First-principles data

At the GGA-PBEsol level, Zr$_3$O$_5$ [C2/c, no. 15] shows a calculated band gap of 0.00 eV.